Task: estimate the r²SCAN result for Co3Pt2Al3 in R-3m, no. 166.
Answer: net moment 0.7 μB/atom

Q: What does r²SCAN give for NpAu2Ge2 in I4/mmm, no. 139 (remark: not the ground state)?
A: The net moment is 0.8 μB/atom.

Q: What does AM05 give for MoFeIr2 in Pmmm, no. 47 (remark: not the ground state)?
A: The net moment is 0.6 μB/atom.

Task: estimate the optPBE-vdW result for RhFe in I41/amd.
Answer: net moment 1.4 μB/atom
As measured, RhFe (CsCl-type, Pm-3m) has a saturation moment per atom of 1.85 μB (polycrystal, 52.0 at.% Rh; high-temperature ferromagnetic phase, extrapolated to 0 K, magnetization).

Q: What does MVS give for BaMn2Ge2 in I4/mmm (+2% biaxial strain in the (001) plane)?
A: The net moment is 1.4 μB/atom.

Task: estimate the HSE06 result for FeIn2SnO6 in R-3, no. 148 (alternating spin-up and spin-down (10-11) planes).
Answer: net moment 0.0 μB/atom

Q: What does r²SCAN give for La2Ni3MnSi4 in P-4m2, no. 115?
A: The net moment is 0.3 μB/atom.

Task: estimate the HSE06 result for Sr2FeNbO6 (strontium iron niobate) in Fm-3m, no. 225.
Answer: net moment 0.5 μB/atom

Q: What does PBEsol give for FePO in P21/c?
A: The net moment is 0.3 μB/atom.

Task: estimate the MVS result for L12 FePt3 in Pm-3m, no. 221 (P = 5 GPa) (remark: not the ground state).
Answer: net moment 1.3 μB/atom
Measurements on FePt3 (disordered, Fm-3m) at ambient pressure find a saturation moment per atom of 1 μB (disordered by plastic deformation, 24.9 at.% Fe).

Q: What does HSE06 give for D019 MoCo3 in P63/mmc (+1% biaxial strain in the (0001) plane) (remark: doubtful: a reported test of magnetic order or of stability may not show what is said of it)?
A: The net moment is 0.7 μB/atom.

Task: estimate the r²SCAN result for MgMnRh2 in Fm-3m, no. 225 (remark: not the ground state).
Answer: net moment 1.0 μB/atom

Task: estimate the HSE06 result for MoSn2S2Se4 in C2/m, no. 12.
Answer: net moment 0.2 μB/atom

Task: estimate the r2SCAN+D3(BJ)+SOC result for C14H10Cl4FeO2S7 in P-1.
Answer: net moment 0.1 μB/atom

Q: What does HLE16 give for MnTiF6 (manganese fluorotitanate) in P-1, no. 2?
A: The net moment is 0.0 μB/atom.

Task: estimate the HISS result for CeCuHf2N4 in Cmcm (+2.4% biaxial strain in the (001) plane).
Answer: net moment 0.1 μB/atom

Task: estimate the optB86b-vdW result for VFeIrNi in Pmmm, no. 47 (+0.5% equibiaxial strain in (001)) (remark: doubtful).
Answer: net moment 0.4 μB/atom

Q: What does B3PW91 give for Ba2CoZnO2S2 in P3m1, no. 156?
A: The net moment is 0.4 μB/atom.

Task: estimate the r2SCAN-L result for Ru2CoPt4Cu in P4/mmm.
Answer: net moment 0.6 μB/atom

Task: estimate the r²SCAN result for TaCo4Cu in F-43m, no. 216 (remark: doubtful).
Answer: net moment 0.9 μB/atom

Q: What does AM05 give for Sc2CrCo9 in P4/mmm, no. 123 (remark: doubtful)?
A: The net moment is 0.6 μB/atom.

Q: What does PBEsol give for TiWAl10 in P312 (+0.5% biaxial strain in the (0001) plane) (remark: doubtful)?
A: The net moment is 0.0 μB/atom.

Task: estimate the HSE06 result for Fe5Co6Ga in Cmmm (+1.5% shear strain between [001] and [010]).
Answer: net moment 2.1 μB/atom

Task: estimate the LDA result for PrSCl in P4/nmm, no. 129.
Answer: net moment 0.7 μB/atom